r²SCAN run on CaMg5P4 (P-3m1, trigonal), neutral Mg-site vacancy (site 1 of 3), 40-atom supercell, referenced to the pure elements finished: formation energy = 3.78 eV
r²SCAN run on D019 Ni3In, Ti dopant on an In site, site fraction 1/6 finished: density of states N(E) averaged over approximately EF ± 0.4 eV = 0.848 states/eV per atom, spin polarization P close to the Fermi level = -35.25 %, cell spin magnetic moment = 3.381 μB, maximum atom-resolved spin moment = 0.236 μB
r²SCAN run on MgCd2ZnO4 (P2/m, monoclinic) finished: unit-cell edge length a = 5.451 Å, cell parameter along the b axis = 3.147 Å, c lattice constant = 5.553 Å
MACE-MPA-0 (machine-learned potential) run on Hf3GeN2 (P6_3/mmc, hexagonal), neutral Hf-site vacancy (6-fold site), 48-atom supercell, referenced to the pure elements finished: formation energy = 2.61 eV
r2SCAN+rVV10 run on WMoS2Te2 (P-3m1, trigonal), Br dopant on a Te site (site 2 of 2), 25% Br doping finished: unit-cell edge length a = 3.302 Å, c lattice constant = 26.91 Å, doped-site bond distance d_avg, averaged over the 3 nearest neighbours = 2.687 Å, relative change in volume per atom = -1.782 %
TM run on KTlTe5 (Cm, monoclinic) finished: density of states N(E) averaged over approximately EF ± 0.4 eV = 0.165 states/eV per atom
HISS run on AuAg12Sn3 (Amm2, orthorhombic) finished: density of states N(E) averaged over approximately EF ± 0.4 eV = 0.240 states/eV per atom
PBEsol run on (100)-oriented BiAlO3 surface (Pnma, orthorhombic), film 8.1 angstroms in thickness finished: surface energy = 1.12 J/m2
HSE06 run on (11-20)-oriented SrCuO6I surface (P312, trigonal), film 5.1 angstroms in thickness finished: CBM depth below vacuum = 5.09 eV
r²SCAN run on (110)-oriented La3Ag2Al4 surface (C2/m, monoclinic), film 8.5 angstroms in thickness finished: density of states N(E) averaged over approximately EF ± 0.2 eV = 0.692 states/eV per atom
r²SCAN run on Pt13Ag3 (Amm2), neutral Ag vacancy (next to 2 Ag and 10 Pt), 32-atom cell, Pt-rich finished: formation energy = 0.80 eV
HSE06 run on (110)-oriented TiRuRhZn surface (P4mm, tetragonal), film 6.5 angstroms in thickness finished: density of states N(E) averaged over approximately EF ± 0.2 eV = 0.450 states/eV per atom
r²SCAN run on BaPt2Zn2 (I4/mmm), K substituting for Ba, 1 in 5 finished: ΔE_sub = 1.75 eV
HSE06 run on LaRh6Se8 (R-3, rhombohedral), neutral C interstitial, 30-atom simulation cell finished: density of states N(E) averaged over approximately EF ± 0.4 eV = 0.254 states/eV per atom
HSE06 run on (110)-oriented Sr4ZnIn3 surface (P4/mmm, tetragonal), film 11.1 angstroms in thickness (remark: doubtful: it includes the strain energy of another functional's geometry) finished: surface energy = 0.48 J/m2
r²SCAN run on Cu6Ag4ZnCd (Amm2, orthorhombic) finished: density ρ = 9.538 g/cm^3, ⟨dNN⟩ = 2.649 Å, unit-cell edge length a = 7.274 Å, cell parameter along the b axis = 3.976 Å, c lattice constant = 11.93 Å, average bond length from Zn to its 12 closest atoms = 2.704 Å
r2SCAN+rVV10 run on TiRuNiAl (F-43m, cubic) finished: density of states N(E) averaged over approximately EF ± 0.4 eV = 0.660 states/eV per atom
r²SCAN run on LaScCu4 (Cmmm, orthorhombic), Co dopant on a Cu site, site fraction 1/16 finished: density of states N(E) averaged over approximately EF ± 0.4 eV = 0.653 states/eV per atom
r²SCAN run on SrAgIn2 (R-3m), (11-20) surface, 4.7 Å film finished: density of states N(E) averaged over approximately EF ± 0.2 eV = 0.840 states/eV per atom
optPBE-vdW run on Sr3Ta2O7 (I4/mmm, tetragonal), neutral O-site vacancy (site 3 of 3), 24-atom supercell, referenced to the pure elements (remark: doubtful: it includes the strain energy of another functional's geometry) finished: formation energy = 6.18 eV
MACE-MPA-0 (machine-learned potential) run on In5P2AsSb2 (F222), Zn substituting for In (next to 4 Sb), 1 in 15 finished: ΔE_sub = -0.16 eV
BEEF-vdW run on SrRuIr2Ga4 (R-3m), Ca substituting for Sr, 1 in 4 (remark: doubtful: it includes the strain energy of another functional's geometry) finished: ΔE_sub = 0.02 eV
r²SCAN run on CuAgCdSnSe4 (C2, monoclinic) finished: cell volume per atom = 26.2 Å^3/atom
HSE06 run on (010)-oriented Rb2P2MnS6 surface (P2_1/c, monoclinic), film 6.1 angstroms in thickness finished: VBM depth below vacuum = 5.06 eV